{"compound": "β-Ga2O3 (C2/m) with Si on 2.5% of the Ga sites (9.5×10²⁰ cm⁻³)", "system": "periodic array of neutral dopants, site beside 4 O, at the undoped r2SCAN lattice, no spin-orbit coupling", "method": "r²SCAN", "remark": "not checked against measurements", "v_doped/v_undoped (band velocity at the Fermi surface, supercell folding corrected)": 0.99, "Fermi-surface spectral weight of the unfolded band [%]": 99, "proportion of the band's wavefunction weight on Si sites at E = EF [%]": 0.5, "projected weight of the undoped band on the atom to be replaced, at the Fermi surface [%]": 1.2}